Calculated properties

## lone Li atom on a substrate-free pristine 1T-PtS2 single layer
r2SCAN+rVV10 results
remark: not checked against measurements
cross-layer diffusion barrier starting at the landing site: 2.67 eV

## one Cu atom on free-standing monolayer 1T-ZrS2 with two S vacancies, one in each face and as close as they can be
r2SCAN+rVV10 results
remark: not checked against measurements; the empty opening is metastable
cross-layer diffusion barrier starting at the landing site: 1.09 eV

## lone K atom on a substrate-free pristine 1T-SnS2 single layer
r2SCAN+rVV10 results
remark: not checked against measurements; may not be converged
cross-layer diffusion barrier starting at the landing site: 5.22 eV

## single Rh atom on free-standing ML 1H-MoS2 with an in-plane S divacancy, both vacancies in the top face at adjacent sites
rev-vdW-DF2 on r2SCAN+rVV10 geometries results
remark: not checked against measurements
through-layer migration barrier for an atom landing on the upper face, relative to its landing site: 3.17 eV
ΔE‡ for upward passage through the sheet, relative to the landing site on the lower face: 1.56 eV